First-principles data

compound	space group	system	theory	polycrystalline shear wave velocity [km/s]	θD from elastic constants [K]	expt.
Ga2 P1 Sb1	P-4m2, No. 115	-	PET-OMAD-S (machine-learned potential)	2.606	299.1	-
magnesium germanium nitride (MgGeN2)	R3m, No. 160	-1.2% biaxial strain in the (0001) plane	PBEsol	4.002	585.4	-
NiRu2Al3	P-3m1	-	PET-OMAD-S (machine-learned potential)	3.839	545.5	-
Al1 As2 B1	R3m, No. 160	-0.8% biaxial strain in the (0001) plane	PBEsol	3.751	472.9	-
Cs2 I3 Rb1	P-3m1, No. 164	-	PET-OMAD-S (machine-learned potential)	1.332	124.4	-
Cu1 Rh3	Pm-3m, No. 221	-	PET-OMAD-S (machine-learned potential)	2.949	417.2	-
Mg3 Se4 Zn1	Cm, No. 8	-	PET-OMAD-S (machine-learned potential)	2.004	229.2	-
B1 Ga1 P2	R3m, No. 160	-	r2SCAN	4.761	623.5	-
wurtzite indium nitride	-	+2.4% uniaxial strain along [11-20]	PBEsol	2.807	375.1	unstrained InN (P63mc): Debye temperature 674 K (300 K)
CaPb3Te4	Pm-3m	-	PBEsol	1.824	188.2	-
tetragonal lithium metaborate	-	+0.75% biaxial strain in the (001) plane	PBEsol	6.283	1070	-
Ag3 Pb1	Pm-3m, No. 221	-	PET-OMAD-S (machine-learned potential)	1.253	157.3	-
Al1 Ga1 P1 Sb1	Pmm2, No. 25	-	PBEsol	2.958	338.2	-
Al1 Ga1 In1 Sb3	Imm2, No. 44	-	PBEsol	2.248	237.8	-
Ge1 O4 Sn1	I4_1md, No. 109	-	PET-OMAD-S (machine-learned potential)	3.766	566.2	-
CuAu-ordered InGaSb2	-	-	PET-OMAD-S (machine-learned potential)	2.001	210.0	-